Computed values

According to harmonic transition-state theory on RPBE//rev-vdW-DF2, splitting of CC(O)CHC(C)O* into CHC(C)O* and CCO* on the (211) face of rhodium with preadsorbed oxygen at 5.6 × 10¹⁴ cm⁻² (slab area 1.07 × 10⁻¹⁴ cm² per cell) (remark: the layer rearranges into a higher form than its reference, and a lower one may exist; the search may have missed a lower arrangement of the layer) has a log10(kf/s⁻¹) at 200 °C of 5.5, a log10(kf/s⁻¹) at 300 °C of 6.9, a log10(kf/s⁻¹) at 400 °C of 7.9 and a 300 °C reverse rate constant per site at unit coverages, log10(k/s⁻¹) of 2.2.